## C3HS5Cl [P1]
r2SCAN+D4 results
lattice energy UL: 119.6 kJ mol⁻¹

## LiBeBN2 [P3m1]
HSE06 results
calculated band gap: 5.36 eV

## cubic CdNiTe [F-43m]
r2SCAN results
net spin moment: 0.00 μB per atom

## tetragonal Na2CuPS4 [I-42m]
r2SCAN+rVV10 results
mass density: 2.96 g cm⁻³
energy above the convex hull of competing phases: 79 meV/atom
atomisation energy per atom: 3.53 eV per atom

## tetragonal Y2ZnO2Cl4 [P-4m2]
r2SCAN+rVV10 results
bulk modulus: 36 GPa

## Cs4Fe4O7Cl2 [P-3]
PBE results
volume: 24.5 Å³/atom

## CrFeGe2 [P21]
r2SCAN results
net spin moment: 1.01 μB per atom

## tetragonal ScTaPt2Sn2 [I-42d]
r2SCAN results
calculated smallest valence-to-conduction band separation at the same k-point: 1.30 eV

## trigonal AcC9 [P-3m1]
r2SCAN+rVV10 results
mass density: 5.14 g cm⁻³
atomisation energy per atom: 7.41 eV per atom
density of states at the Fermi energy: 0.20 per eV per atom

## K2PdSe2 [Immm]
r2SCAN results
r2SCAN electronic dielectric constant: 5.87

## trigonal ScSiSe3 [P-31m]
HSE06 results
calculated smallest valence-to-conduction band separation at the same k-point: 1.93 eV

## hexagonal K3Au4Te4 [P-6m2], NM calculation
r2SCAN+rVV10 results
mass density: 6.43 g cm⁻³
atomisation energy per atom: 3.10 eV per atom
density of states at the Fermi energy: 0.147 per eV per atom

## orthorhombic CdNi(CN)4 [Immm]
r2SCAN results
volume: 17.2 Å³/atom

## Sr2PbS3 [P-3m1]
HSE06 results
calculated band gap: 2.77 eV

## trigonal KLi2GdAs2 [P-3m1]
r2SCAN results
calculated smallest valence-to-conduction band separation at the same k-point: 1.24 eV

## trigonal Ag3Cr2F12 [P-31m]
r2SCAN+U results
mass density: 3.02 g cm⁻³
energy above the convex hull of competing phases: 44 meV/atom

## cubic Ba2AgNbO6 [Fm-3m]
r2SCAN results
net spin moment: 0.00 μB per atom

## rhombohedral LaMoO3 [R-3c]
r2SCAN+U results
largest atom-resolved magnetic moment: 1.65 μ_B
μ0M: 0.00 T
energy gain of the FM state over the most stable alternative spin configuration: -102 meV per magnetic atom

## orthorhombic TiMnBe [Cmcm]
r2SCAN+rVV10 results
net spin moment: 0.00 μB per atom

## monoclinic Cs6Fe2O5 [C2/m]
r2SCAN+rVV10 results
net spin moment: 0.00 μB per atom

## rhombohedral ordered Ba2SbI0.5Br0.5 [R-3m]
r2SCAN results
r2SCAN electronic dielectric constant: 6.00

## NaCo2VO6 [Cm]
r2SCAN+U results
calculated smallest valence-to-conduction band separation at the same k-point: 1.99 eV

## orthorhombic LiBH4 [Fdd2]
HSE06 results
calculated smallest valence-to-conduction band separation at the same k-point: 7.92 eV
mass density: 0.64 g cm⁻³
measured: LiBH4 (phase not stated): density 0.66 g/cm³ (298 K, orthorhombic)

## rhombohedral Zn2NiAl3O8 [R3m]
r2SCAN+U results
E_form: -2.44 eV per atom